Computed values

[r2SCAN meta-GGA] hexagonal tungsten osmium boride WOs₃B₄ (space group P6̄m2): magnetization M = 0.0 μB per atom
[DFT (PBE)] Si–S–Si(O) dimer terminated by H (left) and CH₃ (right) at +1% strain: energy cost of strain and steric crowding = 0.89 eV per dimer
[r2SCAN meta-GGA] monoclinic lithium nickel oxide Li₂NiO₃ (111̄) (space group C2/m), non-spin-polarized: surface energy = 1.6 J/m2
[a fit to the RPA's screening (on r2SCAN's bands)] tetragonal ordered Cs₀.₅Li₀.₅Cl (space group P4/nmm): inverse screening length = 1.26 Å⁻¹
[r2SCAN meta-GGA] KLiY2O4 (space group P2/m): calculated density = 4.10 g cm⁻³, formation energy with respect to competing phases = 52 meV per atom, crystal binding energy relative to isolated atoms = 5.80 eV per atom
[r2SCAN] Zn/Te co-doped GaSb (Zn: 10^20.62 cm⁻³, Te: 10^20.3 cm⁻³, growth temperature: 700 °C, anion share: 0.9): log10 hole carrier concentration (cm-3) = 20.34, decimal logarithm of the compensation charge density in cm⁻³ = 19.44, common logarithm of the solubility per cubic centimeter = 20.93, supersaturation of the dopant = -0.0160 eV
[r2SCAN+rVV10] tetragonal La₂ThBi₃ intermetallic (space group I4/mmm): magnetization M = 0.0 μB per atom
[DFT (PBE)] cubic PdCu₇ intermetallic (space group Fm3̄m): V/N = 12 Å3/atom
[r2SCAN+rVV10] rhombohedral silver titanium niobium sulfide AgTi₂NbS₆ (0001) (space group R3̄): work function Φ = 4.1 eV
[r2SCAN+rVV10] orthorhombic dilanthanum trisulfide (La₂S₃) (space group Pnma): magnetization M = 0.0 μB per atom
[r2SCAN+D4] CdCl2 (space group C2/m): electron DOS mass = 0.38 mₑ, minimum interband spacing to the next-higher band over near-edge electron states = 1.73 eV, minimum directional electron effective mass = 0.36 mₑ, maximum directional electron effective mass = 0.44 mₑ, CB to CB+1 separation ΔE at the CBM k-point = 1.92 eV, density of states effective mass of holes mdh = 8.77 mₑ
[HSE06 hybrid DFT] alpha-stannous sulfide (space group Pnma): calculated VBM–CBM gap = 1.4 eV; vs experimental value: band gap 1.1 eV (herzenbergite, indirect)
[r2SCAN+rVV10] rhombohedral bismuth(III) chloride (BiCl₃) (space group R3̄), (0001) slab: semi-local DFT ionization potential (IP) = 7.82 eV, electron affinity (semilocal DFT) = 4.35 eV
[r2SCAN+rVV10] SrPdAs (space group P63/mmc), (10-12) surface: work function Φ = 3.9 eV
[HSE06 hybrid DFT] chalcopyrite CuBTe₂: magnetization M = 0.0 μB per atom
[r2SCAN meta-GGA] tetragonal Ba₃CaNd₈Pd₄O₂₀ (space group I4): V/N = 15 Å3/atom